Simulation summary

α-cristobalite SiO2(101) with 4.9 Si-H per nm², etch step (*O)3SiH + HF(g) + NH3(g) → (*O)3SiF + H2(g) + NH3(g) (HF replacing H, with NH3 as the proton's relay), 1.63 nm² supercell | r2SCAN+rVV10 (remark: this method missed its lab check on barriers; a higher saddle may lie on the way; the saddle covers only a later part of the step) | activation barrier (from the adsorbed state): 0.59 eV | transition-state energy (relative to the separated reactants): -0.39 eV
Si(001)-(2×1) with SB steps having rebonded edges and H passivation away from the reaction site, reaction C2H2(g) → C2H2* (addition to dangling bonds; one C atom bonds to each site) at the two atoms of the upper terrace's last dimer (bare Si and bare Si), surface cell area 4.73 nm² | HSE06-D3(BJ)//r2SCAN+rVV10 (remark: r2SCAN+rVV10 missed its lab check on barriers) | activation barrier (from the adsorbed state): 0.04 eV | transition-state energy (relative to the separated reactants): -0.72 eV | reverse barrier: 2.44 eV | overall barrier (largest rise from any state to a later one): 0.04 eV